Calculated properties

According to PBE, CdZnSnO₄ (Pmma) has a Voigt–Reuss–Hill shear modulus of 47.95 GPa, an E_VRH of 128.1 GPa, a Poisson's ratio from the Hill-averaged bulk and shear moduli of 0.336, a longitudinal wave velocity of the polycrystalline aggregate of 5.497 km s⁻¹ and a polycrystalline transverse sound velocity of 2.735 km s⁻¹.
According to r²SCAN, Pb₃SnSe₂Te₂ (Pmmm) has a cell length a of 4.483 angstrom, a b lattice parameter of 6.325 angstrom, a unit cell dimension c of 8.969 angstrom, a density ρ of 7.531 g/cc and an average nearest-neighbour interatomic distance of 3.152 angstrom.
According to PBEsol, a two-dimensional structure of MoW₂Se₆ has an ionization potential (IP) of 5.21 eV.
According to PBE, TaMn₂ Laves phase has a near-Fermi-level density of states (DOS, window half-width ≈ 0.4 eV) of 1.314 states/eV per atom, a spin polarization near EF of 1.65 % and a largest atomic spin magnetic moment of 0.762 μB.
According to MACE-MPA-0+D3(BJ) (machine-learned potential), InGaS2 (R3m) (-2% biaxial strain in the (0001) plane) has an average volume per atom of 23.4 Å^3/atom.
According to MACE-MPA-0 (machine-learned potential), rock salt WN has a total energy per atom referenced to the wurtzite (B4) structure of 347.6 meV atom⁻¹.
At the LDA level, Ge₉Si (R3m) shows a computed smallest direct gap of 0.195 eV.
At the PBE+U level, Sr₂MnPt₂O₇ (P4̄2₁m) shows a cell length a of 8.029 angstrom and a unit cell dimension c of 5.866 angstrom.
According to MACE-MPA-0 (machine-learned potential), SrRuO3 (I4/mcm) (-1.2% uniaxial strain along [110]) has a ΔE vs. the undeformed cell of 0.863 meV atom⁻¹ and a uniaxial stress (tension positive) of -1.867 GPa.
According to PBE, YAlO₃ (R3̄c) has a cell length a of 5.297 angstrom, a unit cell dimension c of 12.74 angstrom, a density ρ of 5.276 g/cc and an average nearest-neighbour interatomic distance of 1.973 angstrom. Measurements on YAlO3 (orthorhombic perovskite, Pnma) find a density of 5.35 g/cm³.
According to PBEsol, Cu₄SiCS₆ (C2) has a hole effective mass (harmonic mean over directions) of 0.604 m₀.
According to SCAN, TiNbCN (R3m) has a formation energy per atom of -1.25 eV atom⁻¹.